{"compound": "BaSr2Ti3O9", "space_group": "P-3m1, No. 164", "system": "(0001) in-plane biaxial strain of +1%", "method": "rigid-ion Morse (force field)", "mean atomic volume [Å^3/atom]": 12.5}
{"compound": "TiW2", "space_group": "Cmmm, No. 65", "system": "(001) in-plane biaxial strain of +0.75%", "method": "EAM (force field)", "mean atomic volume [Å^3/atom]": 16.6}
{"compound": "CrB-type nickel monoboride", "system": "+1.5% axial strain in the [001] direction", "method": "r2SCAN+rVV10", "lowest optical-branch frequency at the BZ center (negative for an imaginary mode) [cm-1]": 201.4}
{"compound": "YbReMnSb2", "space_group": "P3m1, No. 156", "system": "+1.5% axial strain in the [0001] direction", "method": "GGA-PBE", "remark": "4f moments left out", "total magnetic moment per atom [μB per atom]": 0.46}
{"compound": "wurtzite aluminum nitride", "space_group": "P63mc, No. 186", "method": "PBE+D3(BJ)", "lowest optical-branch frequency at the BZ center (negative for an imaginary mode) [cm-1]": 237.1, "mean electronic dielectric constant ε_∞": 4.500, "lab value": "electronic permittivity 4.6"}
{"compound": "In4PAs3", "space_group": "P-43m, No. 215", "system": "+1.6% axial strain in the [111] direction", "method": "PET-OMAD-S (machine-learned potential)", "strain energy [meV per atom]": 1.965, "uniaxial stress (tension positive) [GPa]": 1.428}
{"compound": "Al3Sb2As", "space_group": "P3m1", "method": "DFT-LDA", "c13 [GPa]": 31.45, "c33 [GPa]": 121.9, "c44 [GPa]": 30.86}
{"compound": "MnPtGa", "space_group": "P63/mmc", "system": "+0.5% uniaxial strain along [1-100]", "method": "PET-OMat-S (machine-learned potential)", "strain energy [meV per atom]": 0.130, "uniaxial stress (tension positive) [GPa]": 0.587}